Computed values

Compound & Symmetry & System & Method & Remark & Result \\
\hline
a-SiO$_2$ slab with 4.1 surface OH per nm² & - & reaction [C2H3O2]* + Hf(MeCp)2Me2 → Me* + [C2H3O2]Hf(MeCp)2Me (Hf(MeCp)2Me2 = dimethylbis(methylcyclopentadienyl)hafnium) at a full inhibitor layer of acetic acid (bound by AcOH + OH* → C2H3O2* + H2O; 3.4 per nm²), 1.45 nm² surface unit cell, gas-phase pressure of 10 Pa & transition-state theory on HSE06-D3(BJ)//r2SCAN+rVV10 & not checked against measurements; an unconfirmed saddle; one patch of a glass that a learned potential made; the separated products may be too high; the slab has a lower form; with estimated vibrations & log10 of the site-normalized net reaction rate in s⁻¹ at 150 °C, with competing channels neglected -10.1; log10 of the site-normalized net reaction rate in s⁻¹ at 250 °C, with competing channels neglected -8.6; log10 of the site-normalized net reaction rate in s⁻¹ at 350 °C, with competing channels neglected -7.6 \\
reaction Al(CH3)* → Al* + CH3* on Al/Ni-terminated NiAl(110) precovered with 12.8 Al per nm² & - & slab area 0.94 × 10⁻¹⁴ cm² per cell & optB88-vdW//rev-vdW-DF2 & the same calculation in rev-vdW-DF2 missed its lab check on clean surfaces' barriers; the surface itself rearranges & reverse barrier referenced to the products adsorbed separately 0.34 eV \\
dipolar dissociation (DD) channel e⁻ + SiF$_2$(NCO) → F⁻ + [SiF(NCO)]⁺ + e⁻ (gas phase) & - & - & ωB97M-V//ωB97X-D3(BJ) & not checked against measurements & thermodynamic threshold energy at 0 K 10.95 eV \\
lone Cs atom on a substrate-free h-BN monolayer with a four-atom hole left by taking out one N and its three nearest neighbours & - & - & rev-vdW-DF2 on r2SCAN+rVV10 geometries & not checked against measurements; leaving the opening costs more & through-sheet diffusion barrier from where the atom lands 1.71 eV \\
rutile-structured TiO$_2$ with Ti-site co-substitution of 2 Al and 1 Mo per 8-f.u. supercell & - & Imm2 symmetry, lowest in energy of the configurations tested, relaxed at zero stress, axes as in ideal rutile (a ≤ b) & DFT-LDA & not checked against measurements; the cell is polar, so this may be a frozen ferroelectric's response; undoped rutile TiO2 comes out much too soft; includes local shifts around the defects & ionic polarization calculated from formal charges 6.9 μC/cm2 \\
hydroxylated anatase-phase TiO$_2$(001), 4.7 terminal OH per nm², after adsorbing 4.7 HCl per nm² & - & reaction HCl(g) → HCl(surface, split or whole), periodic surface cell, 1.28 nm² in area & RPBE//r2SCAN+rVV10 & not checked against measurements & ΔE$_r$ averaged over coverage from 0 to this value -0.25 eV; avg. reaction energy, initial coverage 3.1 nm⁻², final coverage as stated -0.12 eV \\
a-HfO$_2$ slab with 6.7 surface OH per nm² & - & reaction O-H* + MoF6 → O-MoF5* + HF (with that O pulled off the surface), 1.19 nm² of surface per supercell & optB88-vdW//r2SCAN+rVV10 & r2SCAN+rVV10 missed its lab check on barriers; a higher saddle may lie on the way; a lower path may exist; one patch of a glass that a learned potential made; other bonds change too & ΔE$_{TS}$ (vs. separated reactants) -1.34 eV \\
H$_2$ adsorbate on the clean (0001) surface of titanium & - & not dissociated, surface concentration 0.84E14 cm-2 & r2SCAN+rVV10 & the slab's magnetism is unchecked; the slab's magnetism is probably much exaggerated; at best metastable, as a reacted form is lower in r2SCAN+rVV10; some Bader basins are ill defined & q$_{ads}$ (Bader, net) -0.29 e \\
organosilicate glass (SiCOH) with one methyl group to each Si (modelled as Si22C22O33H66) & - & reaction Si-O + NH3 → Si-NH2 + H-O of one molecule with one Si-O bond, at one 1.65 Å bond picked for a low transition state and for a low product, with the attacked Si bonded to 3 O and 1 C, and the leaving O to 2 Si at an angle of 128° to the bond & r2SCAN+rVV10 & the glass is a bond-switching model & calculated band gap at Γ of the host cell before the molecule is added 5.89 eV; calculated Γ-point band gap of the supercell in the pre-reaction complex 5.24 eV; calculated gamma-point energy gap of the simulation cell at the TS geometry 5.09 eV; calculated Γ-point band gap of the product supercell 5.70 eV \\
Se(SiMe3)2 adsorbed on bare Cu(111) & - & not dissociated, surface concentration 0.67E14 cm-2 & r2SCAN+rVV10 & at best metastable, as a reacted form is lower in r2SCAN+rVV10 & surface deformation energy 0.07 eV; adsorbate distortion energy 0.10 eV; interaction energy (E$_{int}$) of the distorted fragments, adsorbate and surface -1.40 eV; adsorption energy contribution from nonlocal vdW correlation -0.71 eV \\
low-density amorphous structure of InGaZnO$_4$ at 5.24 grams per cubic centimetre & - & In atom (neighbours O at 2.00, 2.06, 2.11 and 2.14 Å; nearest metal Zn at 2.91 Å; 2.48 Å from the defect) at an O vacancy (charge +1; the missing O was bonded to 2 In and 1 Zn; nearest metals Zn at 1.9 Å, In at 2.3 Å, In at 2.5 Å, Ga at 3.1 Å and Ga at 3.8 Å) & r²SCAN & a learned potential made the glass; this form is never the stable one in HSE06 & spin-up minus spin-down s-electron count in the atomic PAW sphere 0.003 electrons; p-projected spin density integrated over the atomic PAW sphere 0.001 electrons; d-orbital spin population in the atom's PAW sphere 0.002 electrons \\
Rh & No. 225 & free-standing (110) nanofilm (thickness 1.21 nm), 9-atomic-layer slab, ordered O adsorption on the top side at a coverage of 9.8 × 10¹⁴ atoms/cm², conduction along [1$\bar{1}$0] at 300 K & r²SCAN & not checked against measurements; magnetic here, unlike the bulk, perhaps spuriously; functionals differ widely on its moments; another spin state competes & ballistic Landauer conductance per width 23.2 G₀/nm; Sharvin conductance per unit area 1.49 ×10¹⁵ S/m²; ballistic G/A as a fraction of the bulk value 0.643; fraction of bulk conductivity at the same constant scattering time 0.447; percentage of ballistic conductance carried by majority-spin electrons 53 %; ballistic conductance normalized to the clean-film value in the same crystallographic direction 0.892 \\